Simulation summary

## crystalline CuTa/Al2O3 interface, with 2 interfacial O atoms per nm²
r²SCAN results
remark: a learned potential made the glass; this method failed its lab check
effective workfunction Φ_eff: 4.119 eV

## crystalline Nb3Pt/ZrO2 interface, with 2 interfacial O atoms per nm²
r²SCAN results
remark: a learned potential made the glass; this method failed its lab check
effective workfunction Φ_eff: 3.705 eV

## V3Ni/SiO2 interface
r²SCAN results
remark: a learned potential made the glass
effective workfunction Φ_eff: 4.115 eV
separated-electrode WF: 4.124 eV

## crystalline HfWC2/HfSiO4 interface, with 7 interfacial O atoms per nm²
r²SCAN results
remark: a learned potential made the glass; this method failed its lab check
effective workfunction Φ_eff: 4.613 eV

## Al3Ti on amorphous SiO2
r²SCAN results
remark: a learned potential made the glass
effective workfunction Φ_eff: 3.869 eV
separated-electrode WF: 4.080 eV
rigid work of separation: 0.797 J/m2

## TiW on amorphous Al2O3
r²SCAN results
remark: a learned potential made the glass; this method failed a lab check: effective work function on HfO₂
effective workfunction Φ_eff: 3.721 eV

## crystalline Ta3Ir/HfSiO4 interface, with 7 interfacial O atoms per nm²
r²SCAN results
remark: a learned potential made the glass; this method failed its lab check
effective workfunction Φ_eff: 4.592 eV

## Y3Zr on amorphous SiO2
r²SCAN results
remark: a learned potential made the glass
effective workfunction Φ_eff: 3.279 eV
separated-electrode WF: 2.929 eV

## largely disordered Ru3Sr/Al2O3 interface, with 7 interfacial O atoms per nm²
r²SCAN results
remark: a learned potential made the glass; this method failed its lab check
effective workfunction Φ_eff: 3.570 eV

## crystalline Rh3Ir/HfO2 interface, with 7 interfacial O atoms per nm²
r²SCAN results
remark: a learned potential made the glass; this method failed its lab check
effective workfunction Φ_eff: 5.938 eV

## crystalline Nb3Ca on amorphous Al2O3 with 7 O/nm² between them
r²SCAN results
remark: a learned potential made the glass; this method failed its lab check
effective workfunction Φ_eff: 3.385 eV

## largely disordered AlNi/HfO2 interface, with 2 interfacial O atoms per nm²
r²SCAN results
remark: a learned potential made the glass; this method failed its lab check
effective workfunction Φ_eff: 3.806 eV

## crystalline Cr/ZrO2 interface, with 4.5 interfacial O atoms per nm²
r²SCAN results
remark: a learned potential made the glass; this method failed its lab check
effective workfunction Φ_eff: 3.936 eV

## crystalline ScWN2/ZrO2 interface, with 7 interfacial O atoms per nm²
r²SCAN results
remark: a learned potential made the glass; this method failed its lab check
effective workfunction Φ_eff: 4.652 eV

## NbPt/ZrO2 interface
r²SCAN results
remark: a learned potential made the glass; this method failed a lab check: effective work function on HfO₂
effective workfunction Φ_eff: 4.144 eV

## largely disordered CuZr on amorphous HfO2 with 2 O/nm² between them
r²SCAN results
remark: a learned potential made the glass; this method failed its lab check
effective workfunction Φ_eff: 3.641 eV

## crystalline Ru3Nb/HfO2 interface, with 4.5 interfacial O atoms per nm²
r²SCAN results
remark: a learned potential made the glass; this method failed its lab check
effective workfunction Φ_eff: 4.592 eV

## La3Sc/ZrO2 interface
r²SCAN results
remark: a learned potential made the glass; this method failed a lab check: effective work function on HfO₂
effective workfunction Φ_eff: 3.582 eV

## crystalline Ru3Ni on amorphous HfSiO4 with 2 O/nm² between them
r²SCAN results
remark: a learned potential made the glass; this method failed its lab check
effective workfunction Φ_eff: 5.108 eV

## crystalline Ta3HfC4 on amorphous HfO2
r²SCAN results
remark: a learned potential made the glass; this method failed its lab check
effective workfunction Φ_eff: 3.836 eV

## crystalline Mo3TaC4/HfO2 interface, with 2 interfacial O atoms per nm²
r²SCAN results
remark: a learned potential made the glass; this method failed its lab check
effective workfunction Φ_eff: 4.136 eV

## largely disordered Zr3Tl/HfO2 interface, with 7 interfacial O atoms per nm²
r²SCAN results
remark: a learned potential made the glass; this method failed its lab check
effective workfunction Φ_eff: 3.481 eV

## Sc3Pb on amorphous HfO2
r²SCAN results
remark: a learned potential made the glass; this method failed a lab check: effective work function on HfO₂
effective workfunction Φ_eff: 3.273 eV

## crystalline MoTaN2/HfO2 interface, with 2 interfacial O atoms per nm²
r²SCAN results
remark: a learned potential made the glass; this method failed its lab check
effective workfunction Φ_eff: 4.016 eV

## crystalline MoZrN2/HfSiO4 interface
r²SCAN results
remark: a learned potential made the glass; this method failed its lab check
effective workfunction Φ_eff: 5.123 eV

## largely disordered Al3Zr/Al2O3 interface, with 7 interfacial O atoms per nm²
r²SCAN results
remark: a learned potential made the glass; this method failed its lab check
effective workfunction Φ_eff: 3.152 eV

## crystalline OsZn on amorphous HfSiO4
r²SCAN results
remark: a learned potential made the glass; this method failed its lab check
effective workfunction Φ_eff: 4.933 eV

## BeSb on amorphous HfSiO4
r²SCAN results
remark: a learned potential made the glass; this method failed a lab check: effective work function on HfO₂
effective workfunction Φ_eff: 4.105 eV

## largely disordered Pt3Lu on amorphous HfO2 with 2 O/nm² between them
r²SCAN results
remark: a learned potential made the glass; this method failed its lab check
effective workfunction Φ_eff: 4.763 eV

## Hf3V/HfSiO4 interface
r²SCAN results
remark: a learned potential made the glass; this method failed a lab check: effective work function on HfO₂
effective workfunction Φ_eff: 4.058 eV

## WZr/Al2O3 interface
r²SCAN results
remark: a learned potential made the glass; this method failed a lab check: effective work function on HfO₂
effective workfunction Φ_eff: 3.711 eV

## crystalline MoW on amorphous HfO2 with 4.5 O/nm² between them
r²SCAN results
remark: a learned potential made the glass; this method failed its lab check
effective workfunction Φ_eff: 4.059 eV